DFT results

The complex formed by a substitutional W impurity at the Hf site and interstitial O in monoclinic HfO2 (charge -1, spin 1/2, about C1 symmetry, nucleus: Hf with 7 O at 2.03 to 2.32 Å, 3.4 Å from the atom with the most spin, mean of 2 alike) was studied in DFT-HSE06 (remark: hardly checked against measurements for such a metal; the isotropic part lacks core polarization), where its ¹⁷⁷Hf principal hyperfine coupling constant (smallest in magnitude) equals 9.99 MHz, its ¹⁷⁷Hf A-tensor eigenvalue of intermediate magnitude equals 10.6 MHz and its ¹⁷⁷Hf principal hyperfine coupling constant (largest in magnitude) equals 11.8 MHz.

Within optB86b-vdW on r2SCAN geometries, Li diffusing by the vacancy mechanism in IrAl (Pm-3m, no. 221) (substitutional on the Al site, paired with V_Al) (remark: not checked against measurements; an upper bound; activation energies built on it missed their lab check) is found to have a 3D migration barrier of 2.39 eV and a peak energy of the highest impurity–vacancy exchange step, measured from the most strongly bound impurity–vacancy pair of 2.09 eV.

The complex formed by a substitutional F impurity at the O site and a substitutional P impurity at the Si site in zircon (ZrSiO4) (charge -1, spin 1/2, about C1 symmetry, nucleus: F with 2 Zr at 2.10 to 2.18 Å, 3 O at 2.32 to 2.40 Å and 1 P at 2.40 Å, part of the defect, 2.18 Å from the atom with the most spin) was studied in PBEsol on HSE06 geometries (remark: this charge is never the stable one), where its site spin magnetisation (Voronoi-cell integration) equals 0.051 electrons.

Within rev-vdW-DF2, Ni(CH3CH(CH2)CH3)(tmeda)Cl adsorbed on Al-terminated NiAl(100) (tmeda: tetramethylethylenediamine) (remark: some starts fell apart, so it may be short-lived) is found to have a d(Ni_ads–Al_surf), shortest of 2.54 Å, a d(Cl_ads–Al_surf), shortest of 2.44 Å, an adsorbate Ni–C bond length of 2.08 Å, a longest intra-adsorbate C-C bond length of 1.57 Å, a maximum C-N bond length within the adsorbate of 1.49 Å and an adsorbate Ni–N bond length of 2.27 Å.

N grain-boundary diffusion in the Σ = 11 (113)[1-10] symmetric tilt GB of FCC Ir was studied in DFT-r2SCAN (remark: this method missed its lab check), where its diffusion barrier of interstitial N along [1-10] equals 1.25 eV and its diffusion barrier of interstitial N along [33-2] equals 1.54 eV.

perovskite (KTaO3)_8 containing 4 substitutional Nb at Ta positions (one quasi-random structure, cell and atomic positions fully optimized) was studied in DFT (LDA) (remark: not checked against measurements), where its energy of formation from the perovskites, 0.5 KTaO3 + 0.5 KNbO3 equals 4.1 meV per formula unit.

The band of the antisymmetric deformation of CH3 bonded to C (4 modes per cell) at the reacting site after the step O-AlMe(OiPr)* + H2O → O-Al(OH)(OiPr)* + CH4 (earlier: AlMe2(OiPr) monomer binds at O-H and loses Me as CH4) on amorphous InGaZnO4 with 6.9 OH per nm² (1.2 nm² cell) was studied in rev-vdW-DF2 (remark: such values missed their lab check in r2SCAN+rVV10; one small patch, and a learned potential made the glass; the product may have lower forms), where its intensity-weighted band center in the harmonic approximation equals 1443 cm-1.

an additional N atom in a-Ta4N (in one cell, at the highest saddle of the easiest endless path, with nearby atoms Ta 2.02, Ta 2.12, Ta 2.15, Ta 2.33, Ta 2.33 Å away) was studied in DFT-r2SCAN (remark: a learned potential made the glass; no mode is imaginary here, as the unstable one also moves the host), where its lowest of the three local vibrational mode (LVM) frequencies of N in the frozen host equals 156 cm-1, its rigid-host ν_vib(N) for the middle of the three modes equals 398 cm-1 and its nitrogen vibrational wavenumber in the fixed host (highest of three modes) equals 632 cm-1.